r²SCAN+U predicts that Cd2Ni3F15 (space group P1) (remark: the magnetic order is undecided) has a net magnetic moment μ of 0.05 μB per atom.
DFT-PBE gives hexagonal Ti3Sn2B4 (space group P-6m2, no. 187) a net magnetic moment μ of 0.00 μB per atom.
DFT-r2SCAN gives orthorhombic CsCuTiSe3 (space group Cmcm, no. 63) a net magnetic moment μ of 0.00 μB per atom.
DFT-r2SCAN predicts that Rh3Bi2Se2 (space group C2/m) has a net magnetic moment μ of 0.00 μB per atom.
r²SCAN+U predicts that MnCrGeO6 (space group Pm) (remark: the magnetic order is undecided) has a net magnetic moment μ of 0.00 μB per atom.
r²SCAN+D4 predicts that SiClF3 (space group R3m) has a net magnetic moment μ of 0.00 μB per atom.
DFT-r2SCAN predicts that orthorhombic NaBa2BiH2 (space group Pnma, no. 62) has a net magnetic moment μ of 0.00 μB per atom.
r²SCAN+rVV10 predicts that Rb2PdBr3F (space group Amm2) has a net magnetic moment μ of 0.00 μB per atom.
HSE06+D3 predicts that trigonal Pd3TeO6 (space group P-3m1, no. 164) has a net magnetic moment μ of 0.00 μB per atom.
DFT-r2SCAN predicts that monoclinic NaCu(SO4)F (space group C2/c, no. 15) has a net magnetic moment μ of 0.00 μB per atom.
r²SCAN+rVV10 predicts that tetragonal copper titanate (space group P4/nmm, no. 129) has a net magnetic moment μ of 0.00 μB per atom.
r²SCAN+rVV10 gives orthorhombic TiTa3Nb3Mo (space group Pmm2, no. 25) a net magnetic moment μ of 0.00 μB per atom.